* tBuCOOH adsorbed on bare RuO2(110), coverage 0.85 per nm², reacted: split into C5H9O2 (on Ru) and H (on O), 1 O-H bond opened: rev-vdW-DF2 (remark: the same calculation in r2SCAN+rVV10 missed its lab check; other products may be lower) reactive chemisorption energy, gas-phase reference (negative = exothermic) -2.80 eV
* amorphous SiO2 after drying, with exposed, strained Si and a free OH coverage of 1.4 per nm², reaction SiCl4 → SiCl3* + Cl* (opening one of the surface's Si-O bonds), 1.45 nm² surface unit cell: r²SCAN+rVV10 (remark: one patch of a glass that a learned potential made; the slab has a lower form) r(Si–O) for the bond formed, product structure 1.62 Å, r(Cl–Si) for the bond formed, product structure 2.04 Å